Within r²SCAN, YSc₂Fe₉ (R-3m) is found to have a smallest iron–iron separation d_min of 2.46 angstrom, a d_NN(Sc–Fe) of 2.91 angstrom and a d_NN(Y–Fe) of 2.92 angstrom. CsTlRhCl₆ (P312) was studied in r2SCAN+rVV10, where its d_NN(Rh–Cl) equals 2.34 angstrom, its d_NN(Tl–Cl) equals 2.86 angstrom and its d_NN(Cs–Cl) equals 3.41 angstrom. Within r²SCAN, Sc₂MgCo₂ (Immm) is found to have a smallest cobalt–cobalt separation d_min of 2.19 angstrom, a d_NN(Mg–Co) of 2.63 angstrom and a d_NN(Sc–Co) of 2.74 angstrom. Na2MnGeS4 (I-4) was studied in r²SCAN, where its d_NN(Ge–S) equals 2.22 angstrom, its d_NN(Mn–S) equals 2.40 angstrom and its d_NN(Na–S) equals 2.72 angstrom. Within r²SCAN, C14 NbCr₂ is found to have a smallest chromium–chromium separation d_min of 2.39 angstrom and a d_NN(Nb–Cr) of 2.85 angstrom. Within r2SCAN+U+rVV10, K₂CoBr₄ (P2₁/m) is found to have a d_NN(Co–Br) of 2.41 angstrom and a d_NN(K–Br) of 3.24 angstrom. Li₄PmTm₃Te₈ (R-3m) was studied in r2SCAN+rVV10, where its d_NN(Li–Te) equals 2.97 angstrom, its d_NN(Tm–Te) equals 3.04 angstrom and its d_NN(Pm–Te) equals 3.11 angstrom. C₁₆H₁₄Br₂CuN₂O₄ (C2/c) was studied in r2SCAN+rVV10, where its d_NN(H–C) equals 1.08 angstrom, its d_NN(N–C) equals 1.29 angstrom, its d_NN(C–O) equals 1.30 angstrom, its smallest carbon–carbon separation d_min equals 1.37 angstrom, its d_NN(N–O) equals 1.40 angstrom and its d_NN(C–Br) equals 1.90 angstrom. Within r2SCAN+rVV10, Tl₃ThCl₇ (Cm) is found to have a d_NN(Th–Cl) of 2.71 angstrom and a d_NN(Tl–Cl) of 3.07 angstrom. Within r2SCAN+rVV10, BiP (bismuth monophosphide) (C2/m) is found to have a smallest phosphorus–phosphorus separation d_min of 2.21 angstrom and a d_NN(Bi–P) of 2.70 angstrom. Within r²SCAN, TmMo₂SbO₉ (C2/c) is found to have a d_NN(Mo–O) of 1.73 angstrom, a d_NN(Sb–O) of 2.00 angstrom and a d_NN(Tm–O) of 2.26 angstrom. Li₃CeBi₂Se₆ (C2/m) was studied in r²SCAN, where its d_NN(Li–Se) equals 2.73 angstrom, its d_NN(Bi–Se) equals 2.93 angstrom and its d_NN(Ce–Se) equals 2.98 angstrom. RbMgFe₂Cl₈ (C2/m) was studied in r2SCAN+U+rVV10, where its d_NN(Fe–Cl) equals 2.22 angstrom, its d_NN(Mg–Cl) equals 2.47 angstrom and its d_NN(Rb–Cl) equals 3.29 angstrom. Within r2SCAN+rVV10, LaMnSe₃ (P2₁/c) is found to have a d_NN(Mn–Se) of 2.46 angstrom and a d_NN(La–Se) of 3.04 angstrom. Ba₂Sc₂Sb₂As (I4/mmm) was studied in r2SCAN+rVV10, where its d_NN(Sc–As) equals 2.52 angstrom, its d_NN(Ba–As) equals 3.11 angstrom and its d_NN(Sc–Sb) equals 3.25 angstrom. Within r²SCAN, YScAu₆ (Pmm2) is found to have a smallest gold–gold separation d_min of 2.88 angstrom, a d_NN(Sc–Au) of 2.89 angstrom and a d_NN(Y–Au) of 2.97 angstrom. NaTlOsBr₆ (P-31c) was studied in r2SCAN+rVV10, where its d_NN(Os–Br) equals 2.49 angstrom, its d_NN(Na–Br) equals 2.90 angstrom and its d_NN(Tl–Br) equals 3.20 angstrom. Within r2SCAN+rVV10, C11H5AuCl2F5N (P-1) is found to have a d_NN(H–C) of 1.08 angstrom, a d_NN(C–F) of 1.33 angstrom, a d_NN(N–C) of 1.34 angstrom, a smallest carbon–carbon separation d_min of 1.38 angstrom, a d_NN(Au–C) of 2.01 angstrom and a d_NN(Au–Cl) of 2.29 angstrom. WFe₄Pd (F-43m) was studied in r²SCAN, where its smallest iron–iron separation d_min equals 2.36 angstrom, its d_NN(Fe–Pd) equals 2.79 angstrom and its d_NN(W–Fe) equals 2.79 angstrom. NdOs₂B₂ (Fddd) was studied in r²SCAN, where its d_NN(Os–B) equals 2.09 angstrom and its d_NN(Nd–B) equals 2.87 angstrom. Ca₂Rh₃As₂ (C2/m) was studied in r²SCAN, where its d_NN(Rh–As) equals 2.43 angstrom and its d_NN(Ca–As) equals 2.94 angstrom. C₁₀H₁₄CoN₈O₂ (C2/m) was studied in r2SCAN+rVV10, where its d_NN(C–H) equals 1.09 angstrom, its d_NN(C–N) equals 1.17 angstrom, its d_NN(C–O) equals 1.25 angstrom and its d_NN(Co–N) equals 2.08 angstrom. CaNiIn₂ (Cmcm) was studied in r²SCAN, where its d_NN(Ni–In) equals 2.66 angstrom and its d_NN(Ca–Ni) equals 2.91 angstrom. Sn3O2F2 (Pnma) was studied in r2SCAN+rVV10, where its d_NN(Sn–F) equals 2.03 angstrom and its d_NN(Sn–O) equals 2.15 angstrom. Within r2SCAN+U+rVV10, CsMnICl₆ (C2) is found to have a d_NN(Mn–Cl) of 2.27 angstrom, a d_NN(I–Cl) of 2.52 angstrom and a d_NN(Cs–Cl) of 3.37 angstrom. KHf₄CN₄ (R-3m) was studied in r²SCAN, where its d_NN(Hf–N) equals 2.11 angstrom, its d_NN(Hf–C) equals 2.28 angstrom and its d_NN(K–N) equals 2.84 angstrom. Within r²SCAN, PuFe₂AsN (Cmcm) is found to have a d_NN(Fe–N) of 1.94 angstrom, a d_NN(Fe–As) of 2.42 angstrom and a d_NN(Pu–N) of 2.56 angstrom. La₈Sn₅As (I-4) was studied in r²SCAN, where its d_NN(La–As) equals 3.13 angstrom and its d_NN(La–Sn) equals 3.23 angstrom. V₂CoNi₆ (Fmmm) was studied in r²SCAN, where its d_NN(V–Co) equals 2.43 angstrom and its d_NN(V–Ni) equals 2.43 angstrom. Co₂CuGa₃ (P4/mmm) was studied in r²SCAN, where its d_NN(Co–Ga) equals 2.46 angstrom and its d_NN(Cu–Ga) equals 2.58 angstrom. ordered NiRhGe₀.₅Si₀.₅ (Pmc2₁) was studied in r²SCAN, where its d_NN(Ni–Si) equals 2.27 angstrom, its d_NN(Ni–Ge) equals 2.33 angstrom and its d_NN(Rh–Si) equals 2.42 angstrom. Within r²SCAN, Y₃RuAl₃Sn₂ (P-62m) is found to have a d_NN(Ru–Al) of 2.68 angstrom, a d_NN(Y–Ru) of 2.87 angstrom and a d_NN(Al–Sn) of 2.93 angstrom.